First-principles data

Task: estimate the PBE result for TaC/HfO₂/SiO₂ (t_HfO₂ = 1.8 nm, t_SiO₂ = 0.5 nm, O plane with 3 C).
Answer: threshold voltage Vth 0.327 V, log₁₀ of the leakage current density through the gate stack -2.80 A/cm², channel sheet carrier density 6.78 10¹²/cm², effective workfunction 4.52 eV and separation work 8.48 J/m^2

Task: estimate the drift-diffusion with the PBEsol/HSE06 barrier result for the TiN-gated HfO₂/SiO₂ bilayer (2.75 nm/0.4 nm) containing 2 cap-plane Sc and 1 second-plane O atoms plus 3 oxygen-plane and 4 contact-plane vacancies.
Answer: threshold voltage Vth 0.594 V and channel sheet carrier density 1.64 10¹²/cm²